Relaxed structures from a DFT study of the gas-phase ligand exchange TiI4 + In(CH3)3 → Ti(CH3)I3 + In(CH3)2I

They can include metastable forms and fragments. Learned potentials proposed many of the starting structures.

The products' complex (3 C, 9 H, 4 I, 1 In and 1 Ti atoms, singlet), relaxed in ωB97X-D3(BJ):
18
pbc="F F F"
Ti 0.595 0.357 2.353
I 1.073 2.402 3.787
I 0.999 -1.375 4.19
I 1.575 -1.548 0.629
I 0.798 2.042 0.161
In 0.453 -0.159 -1.56
C -1.417 0.269 2.299
H -1.813 1.196 1.861
H -1.818 0.104 3.308
H -1.638 -0.597 1.652
C 1.995 -0.011 -3.018
H 2.137 -0.972 -3.536
H 2.934 0.267 -2.52
H 1.748 0.757 -3.767
C -1.627 -0.621 -1.476
H -2.066 -0.667 -2.483
H -2.157 0.149 -0.896
H -1.773 -1.594 -0.985
